Calculated properties

Experimentally, unstrained LaRh3 (PuNi3 type, high-temperature form, R-3m) has a = 5.326, c = 26.46 Å (X-ray diffraction). Calculations on LaRh3 (R-3m) (uniaxial [11-20] strain of -1%) with PBEsol yield a lattice parameter c of 26.32 angstrom, a calculated density of 10.57 g/cm^3, an average nearest-neighbor distance of 2.712 angstrom, a shortest Rh nearest-neighbour distance of 2.605 angstrom, a first-shell Rh bond distance (max.) of 2.744 angstrom and an average transverse strain of 0.417 %.
In the lab, unstrained Ir (phase not stated) shows a band gap of 0 eV (metallic, no gap). With PBEsol, we obtain for hexagonal close-packed Ir (+3% equibiaxial strain in (11-20), other strain components zero) a calculated VBM–CBM gap of 0.00 eV.
With rev-vdW-DF2, we obtain for MnMoAs2Cl2 (Cm) a unit-cell parameter a of 11.66 angstrom, a unit cell dimension b of 3.295 angstrom, a lattice parameter c of 6.066 angstrom, a calculated density of 5.301 g/cm^3, an average nearest-neighbor distance of 2.439 angstrom and a conventional unit cell angle β of 91.84 deg.
With PBE, we obtain for BaMnSO2 (P4/mmm) a maximum local spin moment of 2.697 μ_B.
With rSCAN, we obtain for NbOCl3 (P4_2/mnm) (at p = 3 GPa) a m_e* of 1.00 mₑ.
Calculations on Ti4RuNi3Si4 (Pm) with MACE-MPA-0 (machine-learned potential) (remark: without LO-TO splitting) yield a highest-frequency Γ mode without LO–TO splitting of 379 cm-1.
With LDA, we obtain for In2SeS (P-6m2) a calculated smallest valence-to-conduction band gap at the same k-point of 0.277 eV.
With PET-OMat-S (machine-learned potential), we obtain for HgZn4Te5 (I-4) an atomic volume of 30.9 A^3/atom.